## Si0.5Ge0.5(100)(2×1) with two Cl per dimer (one on each atom), etch step (*Ge)2(*GeCl)SiCl + Cl2(g) → (*Ge)(*GeCl)SiCl2 + *GeCl (Cl2 breaking the Si-Ge back bond), attack on the 2.39 Å bond of the Si with pre-reaction bonds to Cl (2.04 Å) and Ge (2.38, 2.39, 2.46 Å), in a cell of 1.22 nm²
rev-vdW-DF2//r2SCAN+rVV10 results
remark: not checked against measurements; one random arrangement of the alloy
reaction energy (from the separated reactants to the product): -1.58 eV

## low-cristobalite SiO2(101) carrying 4.9 single (Q³) SiOH groups per 100 Å², reaction O-GaEt2* + O → O-GaEt(CH2CH2)* + OH (hydrogen abstraction by a radical; following O-H* + GaEt3 → O-GaEt2* + C2H6; the grafted Ga is bonded to one O and one OH of the surface), 1.63 nm² supercell
RPBE//r2SCAN+rVV10 results
remark: not checked against measurements
reaction energy (from the separated reactants to the separated products): -0.54 eV

## reaction Si3H8* → SiH3SiH2* + SiH3* on Si-terminated PtSi(011) (axes b < a < c) precovered with 3.8 CH3 per nm², surface cell area 1.58 nm²
optB88-vdW//rev-vdW-DF2 results
remark: not checked against measurements
reaction energy (each species adsorbed separately): -1.41 eV

## the reaction Zr(MeCp)2(CH3)* → Zr(MeCp)(CH3)* + (MeCp)* on Al-terminated D023-ZrAl3(110)
rev-vdW-DF2 results
remark: this method puts whole depositions too far uphill
reaction energy (each species adsorbed separately): -0.37 eV

## reaction TiCpCl3* + SiCl3* → TiCpCl2* + SiCl4* on Si/Ti-terminated Ti5Si3(0001)
r2SCAN+rVV10//rev-vdW-DF2 results
remark: this method puts whole depositions too far uphill; run without spin, with rev-vdW-DF2's change with spin added; the program warned about an electronic state; an adsorbate's ring lies on the surface, and has nearly left its metal
reaction energy (each species adsorbed separately): 0.01 eV

## the reaction HfH(NH2)Cl* → Hf(NH2)Cl* + H* on Hf/N-terminated HfN(100)
rev-vdW-DF2 results
remark: this method puts whole depositions too far uphill
reaction energy (each species adsorbed separately): 0.36 eV

## amorphous Si42C10O64 cell representing H-free SiOC with 9 at.% C, reaction Si-C + HCl → Si-Cl + H-C of one molecule with one Si-C bond, for a representative 1.89 Å bond between the Si under attack (bound to 2 O, 2 C) and the leaving-group C (bound to 4 Si, at 84°, 103° and 112° to the bond)
rev-vdW-DF2 on r2SCAN+rVV10 geometries results
remark: the same calculation in r2SCAN+rVV10 missed its lab check on reaction energies; the glass is a bond-switching model; other bonds change too
reaction energy (from the free gas and the empty glass, negative if favourable): 1.93 eV

## surface reaction Al(CH3CH(CH2)CH3)3(ads) + RuCl2(CO)3(ads) → Al(CH3CH(CH2)CH3)3Cl(ads) + RuCl(CO)3(ads) on Al/Ru-terminated RuAl(110)
optB88-vdW//rev-vdW-DF2 results
remark: this method puts whole depositions too far uphill
reaction energy (each species adsorbed separately): 0.02 eV

## the reaction SiH4* → SiH3* + H* on Si-terminated C54-TiSi2(111) precovered with 6.6 I per nm², 1.36 nm² cell
r2SCAN+rVV10//rev-vdW-DF2 results
remark: not checked against measurements; the surface itself rearranges; an adsorbed state may be short-lived
reaction energy (each species adsorbed separately): 0.23 eV

## amorphous Si3N4 with 4.3 NH2 and 4.3 NH per nm², etch step (*N)SiF3 + HF(g) → *NH + SiF4(g) (HF breaking the last Si-N back bond; once the site has reacted with 2 HF), at the Si that starts bonded to F at 1.58, F at 1.58, F at 1.58 and N at 1.67 Å, whose 1.67 Å bond breaks, 1.16 nm² cell
RPBE//r2SCAN+rVV10 results
remark: not checked against measurements; its edge-sharing tetrahedra may be unusually reactive; one patch of a glass that a learned potential made; one site of one small amorphous model; the surface is metastable, as it has a lower form
reaction energy (from the separated reactants to the separated products): -0.52 eV
reaction energy (from the separated reactants to the adsorbed products, before desorption): -0.33 eV
desorption energy of the gaseous product: -0.19 eV

## the reaction Ti(HN(CH3)2)(N(CH3)2)Cp(NH)* → Ti(N(CH3)2)Cp(NH)* + HN(CH3)2* on N/Ti-terminated TiN(100)
r2SCAN+rVV10//rev-vdW-DF2 results
remark: this method puts whole depositions too far uphill
reaction energy (each species adsorbed separately): -1.53 eV

## vitreous GeSe2, reaction Se-Se + CH3OH → Se-OCH3 + H-Se of one molecule with one Se-Se bond, at one 2.31 Å bond picked for a low product, with the attacked Se bonded to 1 Se and 1 Ge, and the leaving Se to 1 Se and 1 Ge at an angle of 108° to the bond
r2SCAN+rVV10 results
remark: this method missed its lab check on reaction energies; a learned potential made the glass
reaction energy (from the free gas and the empty glass, negative if favourable): 0.68 eV